Task: estimate the r2SCAN result for Lu2S3 (Pnma) (-2% uniaxial strain along [001]).
Answer: hole effective mass mh* harmonically averaged over directions 0.558 m_e, elastic strain energy 2.338 meV per atom and σ (uniaxial, tension positive) -1.716 GPa